compound; space group; case; theory; result
GaAl₂P₃; C222₁; (110) facet, film 15.5 angstroms in thickness; r²SCAN; E_surf 1.70 J m-2
La₆In₂C; Fm3̄m; Cd replacing In (CdIn), 1 out of 8; vdW-DF2; density of states N(E) averaged over approximately E_F ± 0.4 eV 1.131 states/eV per atom